{"formula": "CsScMnI6", "sg": "P312", "case": "-1.5% biaxial strain parallel to (0001)", "xc": "CHGNet 0.3.0 (machine-learned potential)", "volume per atom [Å³ per atom]": 47.5}
{"formula": "CrIBr2", "sg": "C2", "case": "AFM stacking of FM (001) layers", "xc": "DFT-r2SCAN", "net spin moment [μ_B/atom]": 0.00}